[DFT-r2SCAN] ZrNb5Mo10 [Imma], middle pair: shortest Zr–Zr distance = 4.542 Å
[DFT-r2SCAN] monoclinic Al8ZrB18 [C2/m], close dopant pair: shortest Zr–Zr distance = 3.003 Å
[DFT-r2SCAN] Y9ZrIn6 [P1], far pair: shortest Zr–Zr distance = 5.754 Å
[DFT-r2SCAN] rhombohedral Rh25Zr2 [R-3m], dopants far apart: shortest Zr–Zr distance = 4.708 Å